First-principles data

| Formula | Symmetry | Case | Method | Remark | Result |
|---|---|---|---|---|---|
| solid Co(C6H10O)(C5H5) (C6H10O has SMILES C=CCOCC=C) | - | crystalline molecular solid, P21/c symmetry, primitive-cell Z = 4 | rev-vdW-DF2 | - | mean Co-C bond length 2.054 Å; shortest intermolecular carbon–hydrogen contact distance 2.58 Å; shortest intermolecular oxygen–hydrogen contact distance 2.46 Å; smallest intermolecular H–H separation 2.21 Å; shortest intermolecular cobalt–carbon contact distance 4.06 Å |
| hexagonal gallium(III) nitride (GaN) | P6<sub>3</sub>mc | wurtzite, (10-11)[-12-10] shear, all other stress components relaxed | r2SCAN meta-GGA | - | minimum phonon frequency over q-points commensurate with a small supercell at a shear strain of 28% (excluding acoustic modes at Γ, imaginary given as negative) 2.85 THz |
| gas-phase reaction CH3OH → CH2OH + H | - | - | PBE0-D3(BJ) | not checked against measurements | reaction enthalpy at 298 K 384.7 kJ mol⁻¹; ΔS at 298 K and 1 bar 117 J/(mol K) |
| monoclinic ordered Hf<sub>0.5</sub>Zr<sub>0.5</sub>O<sub>2</sub> | Pc | vacancy-Al pair (V<sub>O</sub>–Al<sub>Zr</sub>), polar orthorhombic phase, Hf and Zr in alternate (001) planes, charge +2, spin 1/2, on the O site with 2 Hf and 2 Zr at a mean 2.19 Å, about C1 symmetry, nucleus: Hf with 6 O at 2.00 to 2.21 Å, 3.26 Å from the atom with the most spin | HSE06 hybrid DFT | the isotropic part lacks core polarization | isotropic hyperfine coupling constant of ¹⁷⁷Hf -4.16 MHz; ¹⁷⁷Hf anisotropic hyperfine parameter b (A∥ = a + 2b) -0.20 MHz |
| gaseous Zr(NCO)4 | - | name: tetrakis(isocyanato)zirconium | ωB97X-D3(BJ) | - | net Hirshfeld charge on the Zr atom 0.97 e; Hirshfeld charge on each isocyanato ligand -0.24 e |
| gaseous SbH3 | - | name: antimony trihydride | binary-encounter-Bethe (BEB) theory on Hartree-Fock orbitals with an ωB97M-V threshold | not checked against measurements | rate coefficient for ionization by electron impact (Maxwell–Boltzmann distribution, k_BT_e = 2 eV) 2.7e-16 m³/s; rate coefficient for ionization by electron impact (Maxwell–Boltzmann distribution, k_BT_e = 3 eV) 2e-15 m³/s; rate coefficient for ionization by electron impact (Maxwell–Boltzmann distribution, k_BT_e = 5 eV) 1.2e-14 m³/s; rate coefficient for ionization by electron impact (Maxwell–Boltzmann distribution, k_BT_e = 10 eV) 5.3e-14 m³/s |
| gas-phase ion-pair formation e⁻ + BBr3(NCMe) → BBr2(NCMe)⁺ + Br⁻ + e⁻ | - | NCMe: acetonitrile | ωB97M-V//ωB97X-D3(BJ) | not checked against measurements | minimum energy thermochemically required for the reaction at 0 K 5.98 eV |
| Ga-Zn-O in the amorphous phase (Ga:Zn at. ratio 1:1) | - | O atom (neighbours Ga at 1.82 Å (which has 4 O), Ga at 1.83 Å (4 O), Ga at 2.19 Å (5 O); 2.4 Å from the defect) at interstitial H (charge -1; as H on metal; nearest metals Ga at 1.6 Å, Ga at 2.2 Å, Ga at 3.0 Å, Zn at 3.1 Å and Zn at 3.3 Å) | LAK on r²SCAN geometries | such values missed their lab check; a learned potential made the glass; usually not the lowest form at this charge | ¹⁷O quadrupolar coupling constant C_Q 4.51 MHz; electric field gradient asymmetry parameter 0.83 |
| solid Yb(bipy)(S2CNEt2)3 | - | crystalline molecular solid, P21/c symmetry, primitive-cell Z = 4 | r²SCAN-D4//rev-vdW-DF2 | the same calculation in rev-vdW-DF2 missed its lab check on differences between like compounds | static-lattice sublimation energy 242.8 kJ mol⁻¹; molar enthalpy of sublimation at T = 298 K, taken as the electronic sublimation energy minus 2RT 237.8 kJ mol⁻¹; D4 contribution to ΔE<sub>sub</sub> (static) 141.4 kJ mol⁻¹ |
| the reaction CHNH2* → CHNH* + H* on Al-terminated RuAl(100) | - | - | r²SCAN+rVV10//rev-vdW-DF2 | the same calculation in rev-vdW-DF2 missed its lab check | barrier height from the adsorbed reactant to the transition state 1.12 eV |
| aqueous cleavage of the Si-O bond of Si(CH2SiH3)(OH)2-OSiH3 (a cluster model of a low-k film or a silane's monolayer) by water | - | associative mechanism, in pure water, 3 extra water molecules treated explicitly | PBE0-D3(BJ)/SMD//B3LYP-D4 | this method missed its lab check | ΔG‡(25 °C, largest rise from reactants or any earlier minimum) 96.1 kJ mol⁻¹; common logarithm of the transition-state theory (TST) rate per bond per second in pure water at 25 °C -4.0 |
| bixbyite-phase In<sub>2</sub>O<sub>3</sub>(111) after hydroxylation, with 3.4 OH/nm² in bridging positions | - | C atom (in C9H24HfN3; bonded to 3 H and N; C-N 1.45 Å) of the adsorbed product of the step O-H* + Hf(NEtMe)4 → O-Hf(NEtMe)3* + HNEtMe, at a coverage of 0.56/nm² | r²SCAN ΔSCF on r²SCAN+rVV10 geometries | not checked against measurements; the product may have lower forms | C 1s binding energy shift vs. C bound to 3 H and N in gaseous TEMAH -1.22 eV; initial-state contribution to the C 1s core-level shift relative to C bonded to 3 H and N in gas-phase Hf(NEtMe)4 -0.53 eV; C 1s core-level shift (final-state part only) vs. C bonded to 3 H and N in gas-phase tetrakis(ethylmethylamino)hafnium -0.69 eV |
| 4H-SiC | P63mc | As on Si's site next to B on Si's site, in its lowest form at each charge | HSE06 hybrid DFT | not checked against measurements | defect relaxation volume for q = 0 -4.7 Å³; biaxial strain coefficient of the formation energy, (001) plane, tensile strain positive, charge state q = 0 126 meV/%; dE_f/dε for uniaxial stress ∥ [100] (ε > 0 in tension, q = 0, min. over orientations) 49 meV/%; strain derivative of the defect formation energy for uniaxial stress along [100] (tensile strain positive), charge state 0, maximum over defect orientations 51 meV/% |
| amorphous 3:1:1 indium-gallium-zinc oxide | - | O atom (bonded to 1 In, 1 Ga and 1 Zn; 3.72 Å from the defect) at an O vacancy holding one H (charge -1; as H on metal; the missing O was bonded to 2 In and 1 Zn; nearest metals In at 1.6 Å, In at 2.1 Å, In at 2.2 Å, Zn at 2.6 Å and Zn at 3.1 Å) | r2SCAN meta-GGA | such values missed their lab check; a learned potential made the glass; it may ionize in a larger cell; metals trap two of the electrons, and in HSE06 such forms are almost never as stable as charge +1 | ¹⁷O quadrupolar coupling constant C_Q 4.17 MHz; electric field gradient asymmetry parameter 0.62 |
| rupture of the silicon–carbon bond of the low-k organosilicate model compound Si(OH)<sub>2</sub>F-CH<sub>3</sub> by HF in an aqueous medium | - | 3 extra explicit H2O, [etchant] = 1 M, associative pathway | DLPNO-CCSD(T)/CBS//B3LYP-D4 plus ωB97M-V/SMD solvation | this method missed its lab check | ΔG‡(25 °C, largest rise from reactants or any earlier minimum) 159.6 kJ mol⁻¹; log10 k (Eyring, per bond, k in s⁻¹, 25 °C, 1 M etchant) -15.2 |
| tetragonal copper dialuminide (CuAl<sub>2</sub>) | I4/mcm | Sn-for-Al substitution | RPBE + defect scattering theory | not checked against measurements | orientationally averaged specific residual resistivity (dilute limit) 0.754 μΩ cm per at.% |
| bond-breaking step that turns adsorbed Al(CH<sub>3</sub>)Cl into adsorbed Al(CH<sub>3</sub>) plus chlorine adatom on Al/Rh-terminated RhAl(110) | - | - | harmonic transition-state theory on RPBE//rev-vdW-DF2 | - | base-10 logarithm of the forward reaction rate constant in s⁻¹ at 200 °C 11.1; base-10 logarithm of the forward reaction rate constant in s⁻¹ at 300 °C 11.3; base-10 logarithm of the forward reaction rate constant in s⁻¹ at 400 °C 11.5; lg(k<sub>rev</sub>/s⁻¹) at 300 °C, site-normalised, unit coverages 11.5 |
| monoclinic HfO2 | P21/c | Al on Hf's site next to a vacancy of O, charge +2, spin 1/2, on the O site with 3 Hf at a mean 2.08 Å, about C1 symmetry, nucleus: O with 3 Hf at 2.02 to 2.21 Å, 2.56 Å from the atom with the most spin | r²SCAN on HSE06 geometries | - | quadrupolar coupling constant χ of oxygen-17 -1.22 MHz; N↑ − N↓ in the atom's Voronoi cell 0.064 electrons |
| Sn-substituted Pbca ZrO<sub>2</sub> (antipolar orthorhombic), Sn/(all cations) = 6.25% | - | fully relaxed, single Zr<sub>30</sub>Sn<sub>2</sub>O<sub>64</sub> SQS | DFT-LDA | not checked against measurements | energy relative to the polar orthorhombic Pca2_1 phase -12.6 meV per formula unit |
| diamond cubic Si | Fd-3m | interstitial N next to interstitial O, charge -1, Cs symmetry, local vibrational mode: the 3rd highest of 5, mainly a stretch of Si-N | r2SCAN meta-GGA | - | change in harmonic vibrational frequency on ¹⁵N labelling of the ¹⁴N atom of the defect -20.1 1/cm; change in harmonic wavenumber when one silicon-28 atom 1.75 Å from the defect's nitrogen is replaced by silicon-30 -4.6 1/cm |
| hydrogen interstitial near the heterointerface of an amorphous Al<sub>2</sub>O<sub>3</sub> film on amorphous InGaZn<sub>4</sub>O<sub>7</sub> | - | 1.7 Å inside a-InGaZn<sub>4</sub>O<sub>7</sub> from interface 2, coordinated by 1 O (q = +1) or 2 Zn (q = -1) | HISS | one site in one model; one charge is only metastable; its depth differs with its charge; the same calculation in HSE06 missed its lab check | defect level (+1/0) above E<sub>V</sub> of a-InGaZn<sub>4</sub>O<sub>7</sub> 5.97 eV |
| Pt single atom + V_Se(top) + V_Se(bottom), same column, in free-standing 1H-WSe<sub>2</sub> monolayer | - | - | HSE06+rVV10 on r²SCAN+rVV10 geometries | the same calculation in r2SCAN+rVV10 missed its lab check | E<sub>ads</sub> at the most favorable site, referenced to the isolated atom, positive for binding 5.43 eV; relative energy of the deepest site (zero: adatom on pristine sheet) -2.85 eV |
| interstitial H at the (112)[1-10] symmetric tilt grain boundary in C11b MoSi2 | - | 1.22 solute atoms per nm² | r2SCAN meta-GGA | - | min. H-Mo interatomic distance, d<sub>min</sub> 1.89 Å; min. H-Si interatomic distance, d<sub>min</sub> 2.31 Å; Bader charge q<sub>B</sub> of the H impurity -0.30 e; change in grain boundary normal expansion with respect to the clean boundary 0.00 Å |
| interstitial hydrogen in amorphous indium zinc oxide (In:Zn = 1:1) | - | mean value over samples | DD-PBE0 + transition-state theory with r²SCAN prefactors | a learned potential made the glass; the activation energy is too high, to judge by measurements | activation energy E<sub>a</sub> for diffusion of the defect with charge +1 between 100 and 400 °C 1.16 eV |